Calculated properties

Q: What does TASK give for Cu2CoAl2 (I4/mmm, tetragonal)?
A: The total magnetic moment per atom is 0.3 μ_B/atom.

Task: estimate the PBEsol+DMFT result for PtNi4Al5 (P4/m, tetragonal).
Answer: largest local d moment surviving at long times in the paramagnet 0.044 μ_B, max. d-shell μ_inst 0.928 μ_B and effective mass enhancement 1.127

Q: What does PBEsol give for alpha-Na2UO4?
A: The static dielectric constant κ is 11.

Task: estimate the r²SCAN result for Sn2GePb (P-6m2).
Answer: formation enthalpy 0.1 eV atom⁻¹

Task: estimate the G0W0+BSE result for HfSeHBr (R3m, rhombohedral).
Answer: binding energy of the lowest Q = 0 exciton 0.292 eV, lowest optically allowed excitonic transition energy 3.246 eV and 589 nm refractive index with excitonic contributions included 2.829

Task: estimate the vdW-DF-C09 result for Hg5S3Se2 (Cm, monoclinic).
Answer: calculated E_gap 0.0 eV

Task: estimate the HSE06 result for N-Nb2O5 (biaxial ε∥ = -2.4%, (001) plane).
Answer: largest O–ligand distance in the first coordination shell 1.974 Å and (001) out-of-plane strain 1.032 %

Task: estimate the PET-OMat-S (machine-learned potential) result for InMn4NiSe8 (F-43m, cubic).
Answer: B0 58 GPa

Q: What does LDA give for MgIrNiIn (F-43m, cubic)?
A: The average volume per atom is 15 Å³ per atom.

Task: estimate the PET-OMat-S (machine-learned potential) result for Mn4VFeSi2N2 (I422, tetragonal).
Answer: formation enthalpy -0.5 eV atom⁻¹

Task: estimate the PBEsol result for V3Co (Pm-3n) (-3% uniaxial strain along [001], other dimensions held).
Answer: calculated E_gap 0.0 eV

Task: estimate the mBEEF result for Fr2AgCl6 (Fm-3m, cubic).
Answer: DOS within ~0.2 eV of EF 0.680 states/eV per atom

Q: What does HISS+SOC give for Ta2V3W (R-3m, rhombohedral) (biaxial ε∥ = +2%, (11-20) plane)?
A: The DOS within ~0.2 eV of EF is 0.263 states/eV per atom.

Q: What does LDA give for HfZrN2 (P-6m2, hexagonal)?
A: The DOS within ~0.2 eV of EF is 0.268 states/eV per atom.

Task: estimate the rVV10 result for C3H5AuFN (P21/m, monoclinic).
Answer: electron effective mass 1.66 m₀

Q: What does PBEsol+D3(BJ) give for Cs2KAsF6 (Fm-3m, cubic)?
A: The calculated E_gap is 4.6 eV.

Task: estimate the HISS result for TlIrS2 (P63/mmc, hexagonal) (remark: without LO-TO splitting).
Answer: highest phonon wavenumber at q = 0 (without LO–TO splitting) 348 1/cm

Q: What does LDA give for Ni2CuSn (Fm-3m, cubic)?
A: The DOS within ~0.2 eV of EF is 0.536 states/eV per atom and the average Fermi velocity is 6.277 10⁵ m/s.

Task: estimate the RS-DDH result for Mg2PbCl6 (P-31m, trigonal) (biaxial ε∥ = +1.5%, (0001) plane).
Answer: calculated smallest direct gap 6.219 eV

Task: estimate the PBEsol result for ZnInGeN3 (Cc, monoclinic).
Answer: electron effective mass 0.11 m₀

Q: What does r²SCAN give for KZnP (P-6m2)?
A: The B0 is 41 GPa.

Q: What does MACE-MPA-0 (machine-learned potential) give for Ta6GeSb (Pm-3) (remark: without LO-TO splitting)?
A: The highest phonon wavenumber at q = 0 (without LO–TO splitting) is 158 1/cm.

Q: What does r2SCAN+rVV10 give for Co2Cu3 (R-3m, rhombohedral)?
A: The DOS within ~0.2 eV of EF is 0.453 states/eV per atom, the near-EF spin polarization is -39.57 % and the maximum site-projected spin moment is 1.884 μ_B.

Q: What does r2SCAN+rVV10 give for C2H8MgN2O4S2 (P21/c) (at 8 GPa)?
A: The average volume per atom is 9 Å³ per atom.

Task: estimate the RPA@PBEsol result for Ti2NbTe4 (C2/m) (remark: doubtful: it includes the strain energy of another functional's geometry).
Answer: formation enthalpy -0.7 eV atom⁻¹

Q: What does HSE06 give for M'-type LuTaO4 (biaxial ε∥ = -1.5%, (010) plane) (remark: doubtful: the result may have an error that comes from the set-up or the analysis)?
A: The median optical transition energy E_med is 10.77 eV.

Task: estimate the PBEsol result for Ir7In (Fm-3m) (on the lattice of Pt7In).
Answer: polycrystalline longitudinal elastic wave velocity vl 4.744 km/s, polycrystalline transverse sound velocity 2.714 km/s and Debye temperature (elastic) 360.4 K

Task: estimate the PBEsol result for cubic CsSnCl3 (Pm-3m, cubic) (remark: without LO-TO splitting).
Answer: highest phonon wavenumber at q = 0 (without LO–TO splitting) 81 1/cm

Q: What does PBEsol+DMFT give for CoAgCu6 (P2/m)?
A: The largest local d moment surviving at long times in the paramagnet is 1.336 μ_B, the max. d-shell μ_inst is 1.722 μ_B and the effective mass enhancement is 3.368.

Q: What does HSE06 give for Cd2Zn3Se5 (I-4m2, tetragonal) (biaxial ε∥ = +1.2%, (001) plane)?
A: The lattice parameter a is 4.188 Å, the length of lattice vector c is 29.19 Å, the crystal density is 5.292 g/cm³, the nearest-neighbor distance averaged over all atoms is 2.539 Å, the shortest Zn–neighbor distance in the first coordination shell is 2.493 Å and the largest Zn–ligand distance in the first coordination shell is 2.497 Å.

Task: estimate the r2SCAN+D3(BJ) result for NbW3S7Se (P3m1, trigonal) (biaxial ε∥ = -1.5%, (0001) plane).
Answer: lattice parameter a 3.178 Å, length of lattice vector c 24.84 Å, crystal density 7.245 g/cm³, nearest-neighbor distance averaged over all atoms 2.421 Å, shortest S–neighbor distance in the first coordination shell 2.397 Å and largest S–ligand distance in the first coordination shell 2.437 Å

Task: estimate the rVV10 result for C6H12N2O4Sn (C2/c, monoclinic) (remark: doubtful).
Answer: orientationally averaged effective hole mass (harmonic average) 4.464 m₀